DFT results

When the gas-phase oxidative addition Ir(hfac)(CO) + CH3OH → IrH(CH3O)(hfac)(CO) (hfac: hexafluoroacetylacetonate) is calculated with ωB97X-D3(BJ), the activation entropy ΔS‡ at 298 K and 1 bar for the singlet pathway from isolated reactants is -174.0 J/(mol K) and the change in zero-point energy on going from the free reactants to the singlet transition state is -5.2 kJ/mol.
We ran ωB97X-D3(BJ) on the vapor-phase oxidative addition (OA) step Rh(CH2CHCH2)(CO)2 + HF → RhH(CH2CHCH2)F(CO)2 and found that its activation entropy ΔS‡ at 298 K and 1 bar for the singlet pathway from isolated reactants is -138.1 J/(mol K) and its change in zero-point energy on going from the free reactants to the singlet transition state is -1.3 kJ/mol.
We ran ωB97X-D3(BJ) on the gas-phase oxidative addition Ir(hfac)(CO)2 + CH3OH → IrH(CH3O)(hfac)(CO)2 (hfac: hexafluoroacetylacetonate) and found that its activation entropy ΔS‡ at 298 K and 1 bar for the singlet pathway from isolated reactants is -158.0 J/(mol K) and its change in zero-point energy on going from the free reactants to the singlet transition state is -8.0 kJ/mol.
When the silylation channel of the gas-phase MoI4 + SiHCl3 reaction leading to Mo(SiCl3)I3 + HI is calculated with ωB97X-D3(BJ) (ωB97X-V for some structures), the activation entropy ΔS‡ at 298 K and 1 bar (triplet pathway, relative to isolated reactants) is -159.6 J/(mol K) and the ZPE correction to ΔH‡ (triplet surface, relative to separated reactants) is -8.8 kJ/mol.
We ran ωB97X-D3(BJ) on the protolytic ligand substitution of TiF4(g) with CH3C(O)OH(g) that produces Ti(CH3C(O)O)F3(g) and releases HF(g) and found that its activation entropy ΔS‡ at 298 K and 1 bar for the singlet pathway from isolated reactants is -160.1 J/(mol K) and its change in zero-point energy on going from the free reactants to the singlet transition state is -0.1 kJ/mol.
We ran ωB97X-D3(BJ) on the gas-phase protolysis Ti(N(CH3)2)2Cl2 + CH3OH → Ti(N(CH3)2)2(CH3O)Cl + HCl and found that its activation entropy ΔS‡ at 298 K and 1 bar for the singlet pathway from isolated reactants is -167.8 J/(mol K) and its change in zero-point energy on going from the free reactants to the singlet transition state is -9.8 kJ/mol.
We ran ωB97X-D3(BJ) on the gas-phase protolysis MoCp2Cl2 + HCOOH → Mo(HCOO)CpCl2 + CpH and found that its activation entropy ΔS‡ at 298 K and 1 bar for the singlet pathway from isolated reactants is -197.4 J/(mol K) and its change in zero-point energy on going from the free reactants to the singlet transition state is -9.7 kJ/mol.
When the gas-phase protolysis MoO2(acac)2 + HI → MoO2(acac)I + Hacac (Hacac: acetylacetone (enol), acac: acetylacetonate) is calculated with ωB97X-D3(BJ), the activation entropy ΔS‡ at 298 K and 1 bar for the singlet pathway from isolated reactants is -162.2 J/(mol K) and the change in zero-point energy on going from the free reactants to the singlet transition state is 12.0 kJ/mol.
We ran ωB97X-D3(BJ) on the vapor-phase oxidative addition (OA) step RhCl(CO) + H2S → RhH(SH)Cl(CO) and found that its activation entropy ΔS‡ at 298 K and 1 bar for the singlet pathway from isolated reactants is -143.6 J/(mol K) and its change in zero-point energy on going from the free reactants to the singlet transition state is 4.2 kJ/mol.
We ran ωB97X-D3(BJ) on SiClI2CH3 + HI → SiClI3 + CH4 (gas-phase protonolysis) and found that its activation entropy ΔS‡ at 298 K and 1 bar for the singlet pathway from isolated reactants is -159.8 J/(mol K) and its change in zero-point energy on going from the free reactants to the singlet transition state is 3.4 kJ/mol.
When the gas-phase abstraction Rh(MeCp)(chd) + O → Rh(cyclo[C(CH2)CHCHCHCH])(chd) + OH (chd: 1,3-cyclohexadiene) is calculated with ωB97X-D3(BJ), the activation entropy ΔS‡ at 298 K and 1 bar (triplet pathway, relative to isolated reactants) is -131.9 J/(mol K) and the ZPE correction to ΔH‡ (triplet surface, relative to separated reactants) is -12.1 kJ/mol.
When WO2ClF + HF → WO2F2 + HCl (gas-phase protonolysis) is calculated with ωB97X-D3(BJ), the activation entropy ΔS‡ at 298 K and 1 bar for the singlet pathway from isolated reactants is -149.5 J/(mol K) and the change in zero-point energy on going from the free reactants to the singlet transition state is -3.3 kJ/mol.
We ran ωB97X-D3(BJ) on the B(CH2)(CH3)2 + NH3 abstraction channel of the gas-phase B(CH3)3 + NH2 reaction and found that its activation entropy ΔS‡ at 298 K and 1 bar for the doublet pathway from isolated reactants is -129.2 J/(mol K) and its ΔE_ZPE (doublet TS minus separated reactants) is -0.6 kJ/mol.
When Ru(OH)F4 + H2O → Ru(OH)2F3 + HF (gas-phase protonolysis) is calculated with ωB97X-D3(BJ) (remark: spin-contaminated), the activation entropy ΔS‡ at 298 K and 1 bar for the doublet pathway from isolated reactants is -171.3 J/(mol K) and the ΔE_ZPE (doublet TS minus separated reactants) is 4.0 kJ/mol.
We ran ωB97X-D3(BJ) on AlH(CH3)2 + PH3 → Al(CH3)2(PH2) + H2 (gas-phase protonolysis) and found that its activation entropy ΔS‡ at 298 K and 1 bar for the singlet pathway from isolated reactants is -155.6 J/(mol K) and its change in zero-point energy on going from the free reactants to the singlet transition state is 4.1 kJ/mol.
When the gas-phase protolysis Ni(Me-amd)2 + HCOOH → Ni(Me-amd)(HCOO) + HMe-amd (HMe-amd: N,N'-dimethylacetamidine, Me-amd: N,N'-dimethylacetamidinate) is calculated with ωB97X-D3(BJ) (remark: spin-contaminated), the activation entropy ΔS‡ at 298 K and 1 bar for the singlet pathway from isolated reactants is -177.3 J/(mol K) and the change in zero-point energy on going from the free reactants to the singlet transition state is 3.2 kJ/mol.
When the gas-phase oxidative addition MoCp2 + GeH4 → MoH(GeH3)Cp2 is calculated with ωB97X-D3(BJ), the activation entropy ΔS‡ at 298 K and 1 bar (triplet pathway, relative to isolated reactants) is -142.8 J/(mol K) and the ZPE correction to ΔH‡ (triplet surface, relative to separated reactants) is 5.6 kJ/mol.
We ran ωB97X-D3(BJ) on the reaction AlH(CH3)2 + CH3C(O)OH → AlH(CH3C(O)O)(CH3) + CH4 in the gas phase and found that its activation entropy ΔS‡ at 298 K and 1 bar for the singlet pathway from isolated reactants is -185.6 J/(mol K) and its change in zero-point energy on going from the free reactants to the singlet transition state is -1.3 kJ/mol.
We ran ωB97X-D3(BJ) on the gas-phase abstraction MoH2(EtCp)2 + OH → MoH2(cyclo[C(CHCH3)CHCHCHCH])(EtCp) + H2O and found that its activation entropy ΔS‡ at 298 K and 1 bar for the doublet pathway from isolated reactants is -143.8 J/(mol K) and its ΔE_ZPE (doublet TS minus separated reactants) is -3.8 kJ/mol.
When the gas-phase protolysis RhF6 + HN(CH3)2 → Rh(N(CH3)2)F5 + HF is calculated with ωB97X-D3(BJ), the ΔS‡(298 K, 1 bar), quartet surface, from separated reactants is -125.7 J/(mol K) and the zero-point energy contribution to the activation enthalpy on the quartet path relative to isolated reactants is -8.5 kJ/mol.
We ran ωB97X-D3(BJ) on the gas-phase oxidative addition Rh(acac)(COD) + SiH2Cl2 → Rh(SiH2Cl)(acac)(COD)Cl (acac: acetylacetonate, cod: 1,5-cyclooctadiene) and found that its activation entropy ΔS‡ at 298 K and 1 bar for the singlet pathway from isolated reactants is -190.3 J/(mol K) and its change in zero-point energy on going from the free reactants to the singlet transition state is 4.6 kJ/mol.
When the gas-phase silylation SnCl2 + Si2Cl6 → Sn(SiCl3)Cl + SiCl4 is calculated with ωB97X-D3(BJ), the activation entropy ΔS‡ at 298 K and 1 bar for the singlet pathway from isolated reactants is -183.9 J/(mol K) and the change in zero-point energy on going from the free reactants to the singlet transition state is 1.1 kJ/mol.
When the bimolecular gas-phase exchange BHCl2 + SiH4 → BH2Cl + SiH3Cl is calculated with ωB97X-D3(BJ), the activation entropy ΔS‡ at 298 K and 1 bar for the singlet pathway from isolated reactants is -142.5 J/(mol K) and the change in zero-point energy on going from the free reactants to the singlet transition state is 12.5 kJ/mol.
When the gas-phase ligand exchange PtH(MeCp)(CH3)2 + BH3 → PtH2(MeCp)(CH3) + BH2CH3 is calculated with ωB97X-D3(BJ), the activation entropy ΔS‡ at 298 K and 1 bar for the singlet pathway from isolated reactants is -146.8 J/(mol K) and the change in zero-point energy on going from the free reactants to the singlet transition state is 8.8 kJ/mol.